Simulation summary

1. alpha-quartz SiO2 (P3221), Al on Si's site, charge 0, spin 1/2, about C1 symmetry, nucleus: O with 1 Si at 1.67 Å and 1 Al at 1.83 Å, with the most spin: HSE06 hybrid DFT (remark: HSE06, which gave the structure, may spread the hole too far) ¹⁷O Fermi contact term -43.3 MHz, electron–nuclear dipolar coupling constant T for ¹⁷O (A∥ = A_iso + 2T) -109 MHz, oxygen-17 quadrupole coupling constant (QCC) -11.5 MHz, nuclear quadrupole coupling asymmetry η 0.66, ∫(ρ↑ − ρ↓) dV over the atom's Voronoi cell 0.711 electrons, PAW-sphere s spin population of the atom 0.011 electrons
2. am-InGaZnO4, O atom (neighbours Zn at 1.90 Å (which has 4 O), Zn at 1.97 Å (5 O), In at 2.11 Å (6 O), Zn at 2.26 Å (5 O)), defect-free, quenched sample 3: r2SCAN meta-GGA (remark: not checked against measurements; a learned potential made the glass) initial-state oxygen 1s core-electron binding energy minus its mean value in the film without defects -0.65 eV